Calculated properties

orthorhombic strontium dihydride by the Bethe-Salpeter equation (on r²SCAN's bands) → Bethe-Salpeter binding energy E_b of the first singlet exciton 0.842 eV, energy offset ΔE of the lowest optically bright exciton from the lowest singlet state 0.000 meV, energy difference ΔE between the first non-dark singlet state and the lowest singlet state 0.000 meV, first bright exciton's total oscillator strength 7.39 per nm³, lowest bright exciton oscillator strength for optimally polarised light 22.2 per nm³, singlet–triplet exchange splitting of the lowest exciton 242.7 meV
tetragonal ZnSiP2S8 (P-42m) by the Bethe-Salpeter equation (on r²SCAN's bands) → Bethe-Salpeter binding energy E_b of the first singlet exciton 0.584 eV, singlet–triplet exchange splitting of the lowest exciton 182.3 meV
hexagonal aluminum oxide hydroxide (P6_3mc), gap: G0W0 by the Bethe-Salpeter equation (on r²SCAN's bands) → Bethe-Salpeter binding energy E_b of the first singlet exciton 0.696 eV, energy offset ΔE of the lowest optically bright exciton from the lowest singlet state 0.000 meV, first bright exciton's total oscillator strength 2.86 per nm³, singlet–triplet exchange splitting of the lowest exciton 131.2 meV
rhombohedral Cs2ZrI3Cl3 (R3m) by the Bethe-Salpeter equation (on r²SCAN's bands) → Bethe-Salpeter binding energy E_b of the first singlet exciton 1.134 eV, energy offset ΔE of the lowest optically bright exciton from the lowest singlet state 95 meV, singlet–triplet exchange splitting of the lowest exciton 120.8 meV
L-SbOF (Pnma) by the Bethe-Salpeter equation (on r²SCAN's bands) → Bethe-Salpeter binding energy E_b of the first singlet exciton 0.491 eV, energy offset ΔE of the lowest optically bright exciton from the lowest singlet state 34 meV, singlet–triplet exchange splitting of the lowest exciton 539.3 meV
rhombohedral sodium bisulfide (R3m) by the Bethe-Salpeter equation (on r²SCAN's bands) → Bethe-Salpeter binding energy E_b of the first singlet exciton 0.581 eV, energy offset ΔE of the lowest optically bright exciton from the lowest singlet state 0.000 meV, first bright exciton's total oscillator strength 3.44 per nm³, lowest bright exciton oscillator strength for optimally polarised light 5.2 per nm³
Li5Si3B5O16 (P-4), gap: G0W0 by the Bethe-Salpeter equation (on r²SCAN's bands) → Bethe-Salpeter binding energy E_b of the first singlet exciton 0.886 eV, energy difference ΔE between the first non-dark singlet state and the lowest singlet state 0.000 meV, singlet–triplet exchange splitting of the lowest exciton 63.5 meV
Rb2CuHCl6 (I4/mmm) by the Bethe-Salpeter equation (on r²SCAN's bands) → Bethe-Salpeter binding energy E_b of the first singlet exciton 1.189 eV, energy offset ΔE of the lowest optically bright exciton from the lowest singlet state 775 meV, energy difference ΔE between the first non-dark singlet state and the lowest singlet state 691 meV, first bright exciton's total oscillator strength 0.77 per nm³, lowest bright exciton oscillator strength for optimally polarised light 1.2 per nm³, singlet–triplet exchange splitting of the lowest exciton 271.7 meV
cubic Rb(AsF3)(BF4) (P2_13), gap: G0W0 by the Bethe-Salpeter equation (on r²SCAN's bands) → Bethe-Salpeter binding energy E_b of the first singlet exciton 3.129 eV, energy offset ΔE of the lowest optically bright exciton from the lowest singlet state 11 meV, energy difference ΔE between the first non-dark singlet state and the lowest singlet state 11 meV, first bright exciton's total oscillator strength 2.54 per nm³, lowest bright exciton oscillator strength for optimally polarised light 2.5 per nm³, singlet–triplet exchange splitting of the lowest exciton 2028.8 meV
trigonal HgAsO3 (P-31m) by the Bethe-Salpeter equation (on r²SCAN's bands) → Bethe-Salpeter binding energy E_b of the first singlet exciton 0.186 eV, energy offset ΔE of the lowest optically bright exciton from the lowest singlet state 0.000 meV, energy difference ΔE between the first non-dark singlet state and the lowest singlet state 0.000 meV, first bright exciton's total oscillator strength 0.49 per nm³, lowest bright exciton oscillator strength for optimally polarised light 1.5 per nm³
triclinic H20Si17O7F14 (P1) by the Bethe-Salpeter equation (on r²SCAN's bands) → Bethe-Salpeter binding energy E_b of the first singlet exciton 1.503 eV, energy offset ΔE of the lowest optically bright exciton from the lowest singlet state 0.000 meV, energy difference ΔE between the first non-dark singlet state and the lowest singlet state 0.000 meV, first bright exciton's total oscillator strength 4.46 per nm³, lowest bright exciton oscillator strength for optimally polarised light 13.4 per nm³, singlet–triplet exchange splitting of the lowest exciton 429.9 meV
hexagonal RbGe3TaO9 (P-6c2), gap: G0W0 by the Bethe-Salpeter equation (on r²SCAN's bands) → Bethe-Salpeter binding energy E_b of the first singlet exciton 1.307 eV, energy offset ΔE of the lowest optically bright exciton from the lowest singlet state 0.000 meV, energy difference ΔE between the first non-dark singlet state and the lowest singlet state 0.000 meV, first bright exciton's total oscillator strength 0.37 per nm³, lowest bright exciton oscillator strength for optimally polarised light 1.1 per nm³, singlet–triplet exchange splitting of the lowest exciton 282.8 meV